In3SSeTe (Cm), two-dimensional (2D) nanosheet, N = 2 layers by HSE (remark: doubtful) → VBM depth below vacuum 5.79 eV
PAsO4 (Pnma), sheet, 1 layer by r²SCAN+D3(BJ) → VBM depth below vacuum 9.13 eV